According to PET-OMat-S (machine-learned potential), AgAsCu₂S₄ (Pmn2₁, No. 31) has an atomic volume of 20.0 A^3/atom.

According to HSE06, Nb₂Ta₉V₃ (P1, No. 1) has a calculated E_gap of 0.00 eV.

At the r2SCAN+D3(BJ) level, I at the Te position (ITe) in HfSe₃TeTi (P3m1, No. 156) (1 in 4) shows an energy of substitution of -0.34 eV.

According to r2SCAN, Ir at the Zr position (IrZr) in Ruddlesden-Popper Ba₂O₄Zr (1 in 5) has a total spin moment ms of the cell of 1 μ_B and a largest on-site spin moment of 0.513 μ_B.

At the HSE06 level, Co₃MoNi₄(100) (I4/mmm, No. 139) (8.7 Å film) (remark: doubtful) shows a work function of 4.23 eV.

At the HSE06 level, Hf₂ScSi₂(100) (P4/mbm, No. 127) (10.5 Å film) (remark: doubtful: it includes the strain energy of another functional's geometry) shows a surface energy σ of 2.18 J m⁻².

At the r2SCAN level, As₄CdMgSn₂ (I-4, No. 82) shows a lattice parameter along the a axis of 6.117 angstrom and a lattice parameter c of 11.96 angstrom.

At the r2SCAN+D3(BJ)-ATM level, a sheet of Zr3TaS8 (R-3m) (1 layer) shows a work function of 5.30 eV.